DFT results

At the B2GP-PLYP-D3(BJ)//ωB97X-D3(BJ) level, the gas-phase dissociative ionization e⁻ + GaMe(NMe2)2 → GaMe(NMe2)⁺ + NMe2 + 2 e⁻ (remark: not checked against measurements) shows a reaction threshold energy from thermochemistry at 0 K of 9.29 eV.
At the ωB97M-V//ωB97X-D3(BJ) level, the gas-phase dissociative electron attachment e⁻ + GaMe2(SiMe3) → GaMe(SiMe3)⁻ + CH3 (remark: not checked against measurements) shows a reaction threshold energy from thermochemistry at 0 K of 2.02 eV.